Simulation summary

Formula	System	Method	Remark	Result
C-doped GaSb (F-43m, 6.25% of Sb sites substituted, 1.1×10²¹ cm⁻³)	periodically repeated neutral impurity, at the pure host's r2SCAN+rVV10 lattice constants, SOC not included	HSE06 on r2SCAN geometries	not checked against measurements	Fermi level below the valence band edge (undoped host with as many holes in rigid bands) 0.386 eV; density of states at the Fermi level (undoped host with as many holes in rigid bands) 4.7e+21 per eV per cm³
P-doped ZnSe (F-43m, 6.25% of Se sites substituted, 1.4×10²¹ cm⁻³)	neutral dopants in a periodic supercell, undoped r2SCAN lattice parameters, without SOC	r²SCAN	not checked against measurements	Fermi level below the valence band edge (undoped host with as many holes in jellium) 0.223 eV
InAlP₂ (P-4m2) doped with magnesium to 6.8×10²⁰ cm⁻³ (6.25% of the indium sites)	ordered alloy, periodic dopants in charge state q = 0, undoped lattice parameters from r2SCAN, w/o SOC	HSE06 on r2SCAN geometries	not checked against measurements	Fermi level below the valence band edge (undoped host with as many holes in rigid bands) 0.219 eV; density of states at the Fermi level (undoped host with as many holes in rigid bands) 6.5e+21 per eV per cm³
Sb-doped ZnTe (F-43m, 6.25% of Te sites substituted, 1.1×10²¹ cm⁻³)	periodically repeated neutral impurity, at the pure host's r2SCAN+rVV10 lattice constants, SOC not included	LAK on r2SCAN geometries	not checked against measurements	Fermi level below the valence band edge (undoped host with as many holes in jellium) 0.251 eV
GaAs (F-43m) with Sn on 6.25% of the As sites (1.4×10²¹ cm⁻³)	periodic array of neutral dopants, at the undoped r2SCAN lattice, no spin-orbit coupling	TASK on r2SCAN geometries	not checked against measurements	Fermi level below the valence band edge (undoped host with as many holes in jellium) 0.362 eV
InAlP₂ (P-4m2) doped with cadmium to 3.4×10²⁰ cm⁻³ (3.12% of the indium sites)	ordered alloy, periodic dopants in charge state q = 0, undoped lattice parameters from r2SCAN, w/o SOC	r²SCAN	not checked against measurements	Fermi level below the valence band edge (undoped host with as many holes in rigid bands) 0.151 eV; density of states at the Fermi level (undoped host with as many holes in rigid bands) 4.2e+21 per eV per cm³
F-43m BAs containing 5.7×10²⁰ cm⁻³ of Si_As defects (1.56% of As sites)	neutral dopants in a periodic supercell, undoped r2SCAN lattice parameters, without SOC	LAK on r2SCAN geometries	not checked against measurements	Fermi level below the valence band edge (undoped host with as many holes in rigid bands) 0.249 eV; density of states at the Fermi level (undoped host with as many holes in rigid bands) 3.6e+21 per eV per cm³
F-43m CdTe containing 9.0×10²⁰ cm⁻³ of Li_Cd defects (6.25% of Cd sites)	periodically repeated neutral impurity, at the pure host's r2SCAN+rVV10 lattice constants, SOC not included	HSE06 on r2SCAN geometries	not checked against measurements	Fermi level below the valence band edge (undoped host with as many holes in jellium) 0.209 eV
InAlP2 (P-4m2) with Zn on 6.25% of the Al sites (6.8×10²⁰ cm⁻³)	ordered alloy, periodic array of neutral dopants, at the undoped r2SCAN lattice, no spin-orbit coupling	r²SCAN	not checked against measurements	Fermi level below the valence band edge (undoped host with as many holes in jellium) 0.211 eV
F-43m GaP containing 7.7×10²⁰ cm⁻³ of Cd_Ga defects (3.12% of Ga sites)	neutral dopants in a periodic supercell, undoped r2SCAN lattice parameters, without SOC	HSE06 on r2SCAN geometries	not checked against measurements	Fermi level below the valence band edge (undoped host with as many holes in rigid bands) 0.219 eV; density of states at the Fermi level (undoped host with as many holes in rigid bands) 5.4e+21 per eV per cm³
P-doped ZnTe (F-43m, 6.25% of Te sites substituted, 1.1×10²¹ cm⁻³)	periodically repeated neutral impurity, at the pure host's r2SCAN+rVV10 lattice constants, SOC not included	r²SCAN	not checked against measurements	Fermi level below the valence band edge (undoped host with as many holes in rigid bands) 0.252 eV; density of states at the Fermi level (undoped host with as many holes in rigid bands) 7e+21 per eV per cm³
diamond (Fd-3m) with B on 0.781% of the C sites (1.4×10²¹ cm⁻³)	periodic array of neutral dopants, at the undoped r2SCAN lattice, no spin-orbit coupling	r²SCAN	not checked against measurements	Fermi level below the valence band edge (undoped host with as many holes in rigid bands) 0.342 eV; density of states at the Fermi level (undoped host with as many holes in rigid bands) 6.2e+21 per eV per cm³
GaAlAs₂ (P-4m2) doped with cadmium to 6.8×10²⁰ cm⁻³ (6.25% of the aluminum sites)	ordered alloy, periodic dopants in charge state q = 0, undoped lattice parameters from r2SCAN, w/o SOC	TASK on r2SCAN geometries	not checked against measurements	Fermi level below the valence band edge 0.167 eV; Fermi level below the conduction band edge 2.073 eV
Ge-doped AlSb (F-43m, 6.25% of Sb sites substituted, 1.1×10²¹ cm⁻³)	periodically repeated neutral impurity, at the pure host's r2SCAN+rVV10 lattice constants, SOC not included	r²SCAN	not checked against measurements	Fermi level below the valence band edge 0.263 eV; Fermi level below the conduction band edge 1.687 eV
InAlP₂ (P-4m2) doped with zinc to 6.8×10²⁰ cm⁻³ (6.25% of the indium sites)	ordered alloy, periodic dopants in charge state q = 0, undoped lattice parameters from r2SCAN, w/o SOC	HSE06 on r2SCAN geometries	not checked against measurements	Fermi level below the valence band edge 0.225 eV; Fermi level below the conduction band edge 2.452 eV
Si3Ge (P-4m2) with Ga on 0.694% of the Si sites (2.5×10²⁰ cm⁻³)	ordered alloy, periodic array of neutral dopants, site beside 2 Si and 2 Ge, at the undoped r2SCAN lattice, site symmetry mm2, no spin-orbit coupling	TASK on r2SCAN geometries	not checked against measurements; another form is close in energy, and other methods may prefer it	Fermi level below the valence band edge (undoped host with as many holes in jellium) 0.164 eV
2H-phase MoS₂ (P63/mmc) with 2.08% N-for-S substitution (dopant concentration 7.7×10²⁰ cm⁻³)	bulk layered structure, periodically repeated neutral impurities, r2SCAN+rVV10 lattice of the pure host, spin-orbit coupling not included	r2SCAN on r2SCAN+rVV10 geometries	not checked against measurements	Fermi level below the valence band edge (undoped host with as many holes in rigid bands) 0.382 eV; density of states at the Fermi level (undoped host with as many holes in rigid bands) 3.4e+21 per eV per cm³
Ge (Fd-3m) with Mg on 1.56% of the Ge sites (6.8×10²⁰ cm⁻³)	periodic array of neutral dopants, at the undoped r2SCAN lattice, no spin-orbit coupling, conduction band edge taken at L	r²SCAN	not checked against measurements	Fermi level below the valence band edge (undoped host with as many holes in rigid bands) 0.495 eV; density of states at the Fermi level (undoped host with as many holes in rigid bands) 4.8e+21 per eV per cm³
diamond-cubic Ge (Fd-3m) with 3.12% of its atoms replaced by Be (1.4×10²¹ cm⁻³)	non-SOC calculation, ordered array of neutral impurities, host at its undoped r2SCAN lattice constants, conduction band edge defined at L	HSE06 on r2SCAN geometries	not checked against measurements	Fermi level below the valence band edge (undoped host with as many holes in rigid bands) 0.726 eV; density of states at the Fermi level (undoped host with as many holes in rigid bands) 6.8e+21 per eV per cm³
GaSb (F-43m) with Ge on 6.25% of the Sb sites (1.1×10²¹ cm⁻³)	periodic array of neutral dopants, at the undoped r2SCAN+rVV10 lattice, no spin-orbit coupling	HSE06 on r2SCAN geometries	not checked against measurements	Fermi level below the valence band edge 0.384 eV; Fermi level below the conduction band edge 1.129 eV
GaAlAs2 (P-4m2) with Be on 3.12% of the Ga sites (3.4×10²⁰ cm⁻³)	ordered alloy, periodic array of neutral dopants, at the undoped r2SCAN lattice, no spin-orbit coupling	LAK on r2SCAN geometries	not checked against measurements	Fermi level below the valence band edge (undoped host with as many holes in rigid bands) 0.120 eV; density of states at the Fermi level (undoped host with as many holes in rigid bands) 4.6e+21 per eV per cm³
C-doped AlSb (F-43m, 6.25% of Sb sites substituted, 1.1×10²¹ cm⁻³)	periodically repeated neutral impurity, at the pure host's r2SCAN+rVV10 lattice constants, SOC not included	TASK on r2SCAN geometries	not checked against measurements	Fermi level below the valence band edge 0.221 eV; Fermi level below the conduction band edge 2.136 eV
AlAs (F-43m) with Zn on 1.56% of the Al sites (3.4×10²⁰ cm⁻³)	periodic array of neutral dopants, at the undoped r2SCAN lattice, no spin-orbit coupling	r²SCAN	not checked against measurements	Fermi level below the valence band edge (undoped host with as many holes in rigid bands) 0.090 eV; density of states at the Fermi level (undoped host with as many holes in rigid bands) 5.6e+21 per eV per cm³
F-43m InAs containing 5.6×10²⁰ cm⁻³ of Sn_As defects (3.12% of As sites)	periodically repeated neutral impurity, at the pure host's r2SCAN+rVV10 lattice constants, SOC not included	LAK on r2SCAN geometries	not checked against measurements	Fermi level below the valence band edge 0.135 eV; Fermi level below the conduction band edge 0.594 eV
2H-WSe2 (P63/mmc) with V on 4.17% of the W sites (6.7×10²⁰ cm⁻³)	bulk layered crystal, periodic array of neutral dopants, at the undoped r2SCAN+rVV10 lattice, no spin-orbit coupling	LAK on r2SCAN+rVV10 geometries	not checked against measurements; the sampled k-points may miss some valleys	Fermi level below the valence band edge (undoped host with as many holes in jellium) 0.302 eV
SiGe (F-43m) with V on 1.56% of the Si sites (3.7×10²⁰ cm⁻³)	ordered alloy, periodic array of neutral dopants, at the undoped r2SCAN lattice, no spin-orbit coupling	TASK on r2SCAN geometries	not checked against measurements	Fermi level below the valence band edge 0.158 eV; Fermi level below the conduction band edge 1.303 eV
2H-phase WSe₂ (P63/mmc) with 1% P-for-Se substitution (dopant concentration 3.2×10²⁰ cm⁻³)	bulk layered structure, periodically repeated neutral impurities, r2SCAN+rVV10 lattice of the pure host, spin-orbit coupling not included	TASK on r2SCAN+rVV10 geometries	not checked against measurements; the sampled k-points may miss some valleys	Fermi level below the valence band edge (undoped host with as many holes in jellium) 0.210 eV
2H-phase MoS₂ (P63/mmc) with 1% Sb-for-S substitution (dopant concentration 3.7×10²⁰ cm⁻³)	bulk layered structure, periodically repeated neutral impurities, r2SCAN+rVV10 lattice of the pure host, spin-orbit coupling not included	LAK on r2SCAN+rVV10 geometries	not checked against measurements	Fermi level below the valence band edge (undoped host with as many holes in jellium) 0.243 eV
Si3Ge (P-4m2) with Tl on 6.25% of the Ge sites (7.5×10²⁰ cm⁻³)	ordered alloy, periodic array of neutral dopants, at the undoped r2SCAN lattice, no spin-orbit coupling	r²SCAN	not checked against measurements	Fermi level below the valence band edge (undoped host with as many holes in rigid bands) 0.285 eV; density of states at the Fermi level (undoped host with as many holes in rigid bands) 4.4e+21 per eV per cm³
diamond-cubic Ge (Fd-3m) with 3.12% of its atoms replaced by Cd (1.4×10²¹ cm⁻³)	non-SOC calculation, ordered array of neutral impurities, host at its undoped r2SCAN lattice constants, conduction band edge defined at L	LAK on r2SCAN geometries	not checked against measurements	Fermi level below the valence band edge (undoped host with as many holes in rigid bands) 0.717 eV; density of states at the Fermi level (undoped host with as many holes in rigid bands) 7e+21 per eV per cm³
F-43m ZnTe containing 2.8×10²⁰ cm⁻³ of N_Te defects (1.56% of Te sites)	periodically repeated neutral impurity, at the pure host's r2SCAN+rVV10 lattice constants, SOC not included	TASK on r2SCAN geometries	not checked against measurements	Fermi level below the valence band edge (undoped host with as many holes in jellium) 0.104 eV
Mg-doped BAs (F-43m, 6.25% of B sites substituted, 2.3×10²¹ cm⁻³)	neutral dopants in a periodic supercell, undoped r2SCAN lattice parameters, without SOC	TASK on r2SCAN geometries	not checked against measurements	Fermi level below the valence band edge (undoped host with as many holes in jellium) 0.667 eV